First-principles data

wurtzite GaN (P63mc), As on N's site next to Mn on Ga's site, charge +2, spin 1, about C3v symmetry, nucleus: Ga with 4 N at 1.94 to 1.98 Å, 4.75 Å from the atom with the most spin
functional: PBEsol on HSE06 geometries
remark: the isotropic part lacks core polarization
isotropic hf interaction constant a of ⁶⁹Ga: 1.39 MHz
dipolar hyperfine coupling T(⁶⁹Ga) (A∥ = A_iso + 2T): 0.28 MHz